DFT (r2SCAN) gives the (113) surface of Al2AsP (P-4m2) a specific surface energy of 1.2 J m⁻².
hybrid DFT (HSE06) predicts that Ge3SeS2 (Pnma) has a calculated smallest direct band-gap energy Eg,dir of 1.59 eV.
DFT-PBEsol gives C₄Sc₄Ta (No. 12) (remark: the magnetic order is undecided) a largest site-resolved magnetic moment of 0.06 Bohr magnetons, a volume magnetization μ0M of 0.08 T and a modulus of the electron spin polarization P(EF) of 50 %.
DFT (r2SCAN) predicts that La3NiAlO7 (P63) has a modulus of elasticity in shear of 55 GPa and an E of 143 GPa.
DFT (r2SCAN) gives B₂C₃Ti₅ (No. 65) a bulk modulus B0 of 230 GPa.
DFT (r2SCAN) gives a (001)-oriented Ba₄Cu₅Nd₂O₁₄Ta surface (No. 123) a specific surface energy of 1.3 J m⁻².
r²SCAN+rVV10 predicts that Hg₃SSe₂ (No. 9) has a net magnetization of 0.0 μB per atom.
DFT (r2SCAN) gives the (10-10) surface of Ni9Zn2Al7 (P-31m) (slab: large) an energy of hydrogen adsorption with the regularized-restored SCAN (r²SCAN) functional of -0.54 eV, a r2SCAN Ead(CH₃) of 0.62 eV and a difference in adsorption energy (H minus CH₃) at the r2SCAN level of -1.16 eV.
hybrid DFT (HSE06) predicts that CrGaO₄ (No. 12) has a calculated band gap Eg of 3.1 eV.
DFT-PBEsol gives Ba₂Ni₇S₂Sb₈Sc₈ (No. 115) an E_form of -1.1 eV/atom.
hybrid DFT (HSE06) gives H₁₂MgRb₂Si₂Zn₂ (No. 166) a calculated band gap Eg of 3.9 eV.
rev-vdW-DF2 predicts that Cs3Li2MgPSeS (Pmn21) has an E_form of -1.1 eV/atom.
r²SCAN+rVV10 gives Sc11Te16 (C2/m) a calculated band gap Eg of 0.0 eV.
DFT (r2SCAN) predicts that SrRhAl4 (Cmcm) has a mass per unit volume of 4.21 g/cm3, an energy above the convex hull of competing phases of 109 meV atom⁻¹, a crystal binding energy relative to isolated atoms of 4.10 eV/atom and a density of states at the Fermi energy of 0.39 per eV per atom.
hybrid DFT (HSE06) gives MgO₅Te₂ (No. 60) a calculated band gap Eg of 3.3 eV.
r²SCAN+rVV10 predicts that Ag₂Cs₂Te₄Ti (No. 132) has a mass per unit volume of 5.46 g/cm3, an energy above the convex hull of competing phases of -51 meV atom⁻¹ and a crystal binding energy relative to isolated atoms of 3.40 eV/atom.
DFT (r2SCAN) gives a neutral Ge monovacancy in AsGa₂Ge₂Te (No. 164) a net moment change per monovacancy (ΔM_vac) of 0.00 Bohr magnetons.
DFT (r2SCAN) predicts that Ag₁₈AuHg₃In₆ (No. 12) has an atomic volume of 19 A^3/atom.
r²SCAN+U+rVV10 gives CuCrO4 (P-1) an E_form of -1.3 eV/atom.
DFT (r2SCAN) predicts that AgPt₈ (No. 162) has a mass per unit volume of 19.94 g/cm3, an energy above the convex hull of competing phases of 36 meV atom⁻¹, a crystal binding energy relative to isolated atoms of 5.35 eV/atom and a density of states at the Fermi energy of 1.44 per eV per atom.
DFT (r2SCAN) gives a (110)-oriented InLi₇S₁₆Si₄Zn₄ surface (No. 3) a specific surface energy of 0.3 J m⁻².
DFT (r2SCAN) predicts that AlCaO₆SrTa (No. 82) has a mass per unit volume of 6.25 g/cm3, an energy above the convex hull of competing phases of 17 meV atom⁻¹ and a crystal binding energy relative to isolated atoms of 6.60 eV/atom.
DFT (r2SCAN) gives La3ThNb8Al16 (P4/mmm) an atomic volume of 19 A^3/atom.
DFT (r2SCAN) predicts that Ru₂ScW (No. 225) has an E_form of -0.3 eV/atom.
DFT (r2SCAN) predicts that V3W13SnAs (P4mm) (remark: the magnetic order is undecided) has a largest site-resolved magnetic moment of 1.54 Bohr magnetons, a volume magnetization μ0M of 0.00 T, a modulus of the electron spin polarization P(EF) of 0.00 % and a ferromagnetic stabilization energy relative to the lowest competing magnetic order of -1 meV per magnetic atom.
DFT (r2SCAN) gives Cr₇O₃₂OsPb₈ (No. 1) an E_form of -1.7 eV/atom.
r²SCAN+U+rVV10 gives CaNi₄O₈ (No. 166) an E_form of -1.2 eV/atom.
DFT (r2SCAN) gives HfTi3O8 (C222) an E_form of -3.4 eV/atom.
a learned potential, on slabs that it relaxed and DFT didn't gives yttrium monoaluminate (No. 62) a mean surface energy γ of the equilibrium morphology (slabs relaxed by ML force field, not by DFT) of 1.86 J m⁻², a surface area share of the dominant form in the equilibrium morphology (slabs relaxed by ML potential, not DFT) of 51 %, an equilibrium crystal shape (ECS) flatness (slabs relaxed by ML potential, not DFT) of 1.03, an equilibrium morphology elongation (slabs optimised with an ML potential, not with DFT) of 1.05 and an equilibrium morphology sphericity (slabs optimised by ML potential, not by DFT) of 0.94.
DFT (r2SCAN) gives a (110)-oriented BaPd₂Sn surface (No. 62) a work function of 3.2 eV.
DFT (r2SCAN) gives Ni₃Se₈ (No. 148) an E_form of -0.2 eV/atom.
DFT (r2SCAN) predicts that LiCuAl (P3m1) has a calculated band gap Eg of 0.0 eV.